Calculated properties

[r2SCAN+rVV10] C16H22F4I2N2 [P-1, triclinic]: n-type DOS effective mass = 3.0 m₀, N_c at 300 K = 1.3e+20 per cm³, energy offset of the second conduction band from the first = 0.11 eV, hole mass = 4.5 m₀, valence band DOS mass = 6.2 m₀, effective density of states in the valence band at 300 K = 3.9e+20 per cm³
[r2SCAN+rVV10] C12H12CuN8 [P-1, triclinic]: n-type DOS effective mass = 9.7 m₀, N_c at 300 K = 7.6e+20 per cm³, energy offset of the next same-spin conduction band = 0.00 eV, energy separation to the opposite-spin conduction band minimum = 0.34 eV, hole mass = 12 m₀, valence band DOS mass = 10 m₀
[r2SCAN+rVV10] C26H22N4O2 [P-1, triclinic]: n-type DOS effective mass = 7.5 m₀, N_c at 300 K = 5.2e+20 per cm³, energy offset of the second conduction band from the first = 0.00 eV, valence band DOS mass = 22 m₀, effective density of states in the valence band at 300 K = 2.6e+21 per cm³, energy offset between the first and second valence bands = 1.49 eV
[r2SCAN+rVV10] C8H8ClNO6 [P-1, triclinic]: n-type DOS effective mass = 4.2 m₀, N_c at 300 K = 2.1e+20 per cm³, energy offset of the second conduction band from the first = 0.04 eV, hole mass = 5.9 m₀, valence band DOS mass = 6.8 m₀, effective density of states in the valence band at 300 K = 4.5e+20 per cm³
[r2SCAN+U] Sr2NiTeO6 [P21/c, monoclinic]: n-type DOS effective mass = 0.42 m₀, N_c at 300 K = 6.8e+18 per cm³, energy offset of the next same-spin conduction band = 0.23 eV, hole mass = 1.8 m₀, valence band DOS mass = 2.5 m₀, effective density of states in the valence band at 300 K = 9.7e+19 per cm³
[r2SCAN+U] Sr2VO4 [Pna21]: n-type DOS effective mass = 7.5 m₀, N_c at 300 K = 5.1e+20 per cm³, energy offset of the next same-spin conduction band = 0.00 eV, valence band DOS mass = 21 m₀, effective density of states in the valence band at 300 K = 2.5e+21 per cm³, ΔE to next VB (same spin) = 0.00 eV
[r²SCAN] Tutton salt Tl2Mg(SeO4)2·6H2O: n-type DOS effective mass = 1.3 m₀, N_c at 300 K = 3.5e+19 per cm³, energy offset of the second conduction band from the first = 0.00 eV, hole mass = 4.6 m₀, valence band DOS mass = 6.1 m₀, effective density of states in the valence band at 300 K = 3.7e+20 per cm³
[r2SCAN+rVV10] C14H6K2O18Tb2 [P-1, triclinic]: n-type DOS effective mass = 9.0 m₀, N_c at 300 K = 6.8e+20 per cm³, energy offset of the second conduction band from the first = 0.38 eV, hole mass = 8.4 m₀, valence band DOS mass = 7.2 m₀, effective density of states in the valence band at 300 K = 4.9e+20 per cm³